Calculated properties

Task: estimate the LDA result for BaPdSnSi2 [I4mm].
Answer: formation energy -0.57 eV/atom

Q: What does HSE06 give for trigonal Mn$_{3}$Co$_{4}$Ge$_{2}$ [#164]?
A: The density of states within about 0.2 eV of the Fermi level is 0.228 states/eV per atom, the spin polarisation near the Fermi level is 16.53 % and the largest spin moment on one atom is 3.894 μB.

Task: estimate the AM05 result for monoclinic ScTeSe [#8] (remark: doubtful: it includes the strain energy of another functional's geometry).
Answer: formation energy -1.16 eV/atom

Q: What does PBEsol give for rhombohedral MnMoF$_{6}$ [#148]?
A: The bulk modulus is 15 GPa.